DFT results

- Cl in the asymmetric 52.2° Σ75 GB with boundary planes (3 -4 0) and (2 -11 10) in CsCl-structure NiAl, lowest arrangement found, 3.25 solute atoms per nm²: RPBE (remark: not checked against measurements; the solute changed the boundary's structure; a lower structure may exist) mean energy change per solute atom on segregation from its lowest-energy site in bulk NiAl (negative if trapped) -5.23 eV